First-principles data

With r²SCAN, we obtain for B2 CaCd (Pm-3m) a cadmium 4d occupation number per atom of 10 and a normalized first moment of the occupied Cd 4d projected density of states about EF of -8.92 eV.
With r²SCAN, we obtain for FNaO4PY (C2/m) a fluorine 2p occupation number per atom of 5.6 and an occupied F 2p band centre relative to the VBM of -2.94 eV.